| Compound | System | Theory | Remark | Result |
|---|---|---|---|---|
| bare diamond(100) with an (2×1) reconstruction of symmetric dimers | C atom (in C8H23HfN4; bonded to 3 H and N; one of 7 alike) of reacted Hf(NMe2)4 (split into C8H23HfN4 (on C) and H (on C)), at a coverage of 0.99/nm² | HSE06 ΔSCF on r2SCAN+rVV10 geometries | its lab check passed, but had no case like this; other products may be lower | BE(C 1s) relative to E_vac of the surface prior to adsorption (single-line experimental calibration) 291.02 eV; XPS chemical shift of C 1s from the substrate component 0.02 eV |
| monoclinic HfO2 | Ba_Hf-S_O, charge -1, spin 1/2, on the O site with 3 Hf at a mean 2.08 Å, about C1 symmetry, nucleus: O with 3 Hf at 2.10 to 2.15 Å, 2.54 Å from the atom with the most spin | r2SCAN on HSE06 geometries | this charge is never the stable one; in a test radical the isotropic part was over 25% off the all-electron value | isotropic ¹⁷O hyperfine constant A_iso -15.7 MHz; anisotropic part b of the ¹⁷O hyperfine interaction (A∥ = a_iso + 2b) -8.56 MHz |
| the reaction SiH3CH3* → SiH2CH3* + H* on Co/Si-terminated CoSi(100) precovered with 1.9 (Cp) per nm² | 1.56 nm² cell | RPBE//rev-vdW-DF2 | it may split as it lands | activation energy from the adsorbed reactant 0.19 eV |
| amorphous ternary oxide containing indium and zinc in a mole ratio of 1 to 3 | In atom (bonded to 6 O; 2.46 Å from the defect) at interstitial H (charge +1; as a hydroxyl; nearest metals Zn at 2.4 Å, In at 2.5 Å, Zn at 2.5 Å, In at 2.6 Å and Zn at 3.0 Å) | HSE06 on r2SCAN geometries | such values missed their lab check, which had only other elements; a learned potential made the glass | ¹¹⁵In quadrupole coupling C_Q (eQV_zz/h) 236 MHz |
| reaction Al(CH3)3* → Al(CH3)2* + CH3* on Al-terminated θ-CuAl2(001) precovered with 2.2 hfac per nm² | 1.83 nm² cell, hfac: hexafluoroacetylacetonate | rev-vdW-DF2 | this method missed its lab check on clean surfaces' barriers; the layer rearranges into a lower form than its reference; the surface itself rearranges; the layer has a lower arrangement that the search missed; counts from the reactant's rearranged layer; the search may have missed a lower arrangement of the layer | reverse activation barrier from the separately adsorbed products 1.01 eV |
| first saddle point on the pathway for aqueous-phase Si–N cleavage by HF in a SiF3–N(SiH3)2 cluster representing silicon nitride | 1 further explicit water, etchant at 1 mol/L, associative path; at this point: Si-F forms and H transfer | ωB97M-V/SMD//B3LYP-D4 | - | Si-N WBO (bond to leaving group) 0.80; IAO net charge q(Si) of the central atom 2.02 e; IAO charge on the leaving N -1.35 e; Wiberg bond order of the Si–F bond being formed 0.20 |
| second transition state in the aqueous cleavage of the Ge-O bond of Ge(OH)3-OSiH3 (a cluster model of SiGe's oxide) by acid hydrolysis with H3O⁺ | 1 further explicit water, etchant at 1 mol/L, associative path; at this point: H transfer | ωB97M-V/SMD//B3LYP-D4 | - | Ge-O WBO (bond to leaving group) 0.51; IAO net charge q(Ge) of the central atom 1.76 e; IAO charge on the leaving O -0.89 e |
| non-crystalline In–Ga–Zn oxide with [In]:[Ga]:[Zn] = 1:2:1 | Ga atom (bonded to 4 O; 3.97 Å from the defect) at interstitial H (charge -1; as H on metal; nearest metals Ga at 1.7 Å, In at 2.1 Å, Zn at 3.5 Å, Ga at 3.6 Å and Ga at 3.8 Å) | r²SCAN | not checked against measurements; a learned potential made the glass; usually not the lowest form at this charge; includes a lasting rearrangement of the glass; without the cell's charged background, about 0.2 eV higher per unit of positive charge; with the core hole its sign may differ | initial-state ΔBE(Ga 1s) vs. the Ga mean in the defect-free film 0.58 eV; initial-state Ga 1s core-level binding energy shift relative to the same atom in the defect-free structure 0.04 eV |
| gaseous TaEtCl4 | name: tetrachloro(ethyl)tantalum | G0W0@ωB97X-D3(BJ)//ωB97X-D3(BJ) | not checked against measurements | negative of the energy of occupied level 13 relative to vacuum, counted from the highest, degenerate levels grouped 14.5 eV; negative of the energy of occupied level 14 relative to vacuum, counted from the highest, degenerate levels grouped 15.4 eV; negative of the energy of occupied level 15 relative to vacuum, counted from the highest, degenerate levels grouped 16.1 eV; negative of the energy of occupied level 16 relative to vacuum, counted from the highest, degenerate levels grouped 20.7 eV; negative of the energy of occupied level 17 relative to vacuum, counted from the highest, degenerate levels grouped 24.5 eV; negative of the energy of occupied level 18 relative to vacuum, counted from the highest, degenerate levels grouped 24.6 eV |
| wurtzite AlN | Hf_Al-Mg_Al, charge +1, spin 1/2, about Cs symmetry, nucleus: Al with 4 N at 1.89 to 1.90 Å, 2.85 Å from the atom with the most spin | PBEsol on HSE06 geometries | - | aluminum-27 nuclear quadrupole coupling eQV_zz/h 1.61 MHz; spin-up minus spin-down electron count in the atom's Voronoi cell -0.003 electrons |
| W_3 cluster on the clean m-WO3(001) surface | lowest total energy among the structures sampled, no cluster-surface reaction | GGA-PBEsol | the same calculation in r2SCAN+rVV10 missed its lab check; may include a change of the surface itself; an atom lies within the surface; includes the cost of raising sunken adatoms to the surface; rests on an intact structure that is metastable against reacting with the surface; the flat form may be barely stable, or a saddle; the flat form isn't level | binding energy per atom relative to isolated adatoms (positive = bound) -0.45 eV; binding energy of one atom to the rest of the adsorbed cluster, relative to an isolated adatom (positive if bound) -0.37 eV |
| polar orthorhombic (Pca21) HfO2 with Ti on 12.5% of the cation sites | (001) film at 0% biaxial strain, one quasi-random Hf28Ti4O64 cell, uniform polarization reversal with the polar and spacer layers swapping roles | HSE06 on r2SCAN+rVV10 geometries | - | calculated bandgap energy (at the transition state) 4.7 eV |
| non-crystalline In–Ga–Zn oxide with [In]:[Ga]:[Zn] = 2:1:1 | O atom (neighbours Zn at 1.94 Å (which has 4 O), In at 2.05 Å (4 O), In at 2.12 Å (5 O); 2.82 Å from the defect) at an O vacancy with one H 3.2 Å away (charge 0; as H on metal; the missing O was bonded to 2 Ga and 1 Zn; the metals nearest to the vacant site are Ga at 1.8 Å, In at 1.9 Å, Zn at 1.9 Å, Ga at 3.2 Å and Ga at 3.3 Å) | HSE06 on r2SCAN geometries | not checked against measurements; a learned potential made the glass; this form is never the stable one in HSE06 | one-third of the trace of the ¹⁷O hyperfine tensor -69.0 MHz; ¹⁷O hyperfine principal value (smallest in magnitude) -52.0 MHz; intermediate-magnitude principal value of the ¹⁷O hyperfine tensor -52.0 MHz; ¹⁷O hyperfine tensor eigenvalue of greatest magnitude -102 MHz |
| rhombohedral BaTiO3 | point defect As_O | r²SCAN | - | N_unpaired (q = +7) 0.0 |
| non-crystalline In–Ga–Zn oxide with [In]:[Ga]:[Zn] = 4:1:1 | O atom (bonded to 2 In and 2 Zn; 2.94 Å from the defect) at an O vacancy with one H 4.1 Å away (charge -1; as H on metal; the missing O was bonded to 3 In and 1 Ga; the metals nearest to the vacant site are In at 1.6 Å, In at 1.7 Å, In at 2.5 Å, In at 3.3 Å and In at 3.4 Å) | r²SCAN | such values missed their lab check; a learned potential made the glass; it may ionize in a larger cell; metals trap two of the electrons, and in HSE06 such forms are almost never as stable as charge +1 | oxygen-17 quadrupolar coupling C_Q -1.96 MHz; asymmetry parameter of the nuclear quadrupole interaction 0.44 |
| hydroxylated (101) face of α-cristobalite (SiO2) bearing 4.9 Q³ silanols per nm² | etch step (*NH)2(*O)SiF + CH3F(g) → (*NH)2SiF2 + *OCH3 (CH3F breaking the Si-O back bond; NH in place of two of the site's O neighbours), 1.63 nm² slab model | r2SCAN+rVV10 | charges from the smooth valence density | total Bader charge of the atoms that came from the gas (after the step, with any gaseous product gone) -0.28 e |